Simulation summary

Cd2ZnTe3 in P3m1, trigonal
functional: HISS+SOC
calculated energy band gap: 1.58 eV

Sc2PdCuAl4 in Amm2, on the lattice of Y2PdCuAl4
functional: r2SCAN+SOC
calculated energy band gap: 0.00 eV

LaO2 in C2/m, monoclinic
functional: MS2
calculated energy band gap: 3.93 eV

TiNbMoCu in F-43m, +1% biaxial strain in the (001) plane
functional: DFT-HSE06
calculated energy band gap: 0.00 eV